Computed values

monoclinic Ga$_{2}$O$_{3}$, defect pair of lithium on the gallium site and tin on the gallium site, charge -1, on the Ga site with 6 O at 1.94 to 2.07 Å, atom: Li with 6 O at 1.98 to 2.32 Å, part of the defect | r²SCAN ΔSCF (remark: such values missed their lab check, which had only other elements) | Li 1s core-level binding energy shift relative to substitutional Li on the Ga site in charge state -2 0.42 eV | initial-state term of ΔE$_{B}$(Li 1s) (reference: Li on the Ga site, defect charge -2) 0.43 eV | Li 1s XPS shift due to final-state effects (referenced to lithium substituting for gallium in the -2 charge state) -0.01 eV